{"compound": "reaction Al(acac)(CH3)* → Al(CH3)* + acac* on Mo(110)", "system": "acac: acetylacetonate", "method": "rev-vdW-DF2", "remark": "this method puts whole depositions too far uphill", "energy change of the surface reaction, each species adsorbed on its own [eV]": 0.36}
{"compound": "bare Ru(0001)", "system": "reaction [C2H5S]* + Hf(NMe2)4 → NMe2* + [C2H5S]Hf(NMe2)3 (Hf(NMe2)4 = tetrakis(dimethylamido)hafnium) at a full inhibitor layer of diethyl sulfide (bound by Et2S → C2H5S* + C2H5*; 2.5 per nm²), less one molecule per cell,, 1.57 nm² cell", "method": "optB88-vdW//r²SCAN+rVV10", "remark": "not checked against measurements", "reaction energy from the separated reactants to the separated products [eV]": 1.17}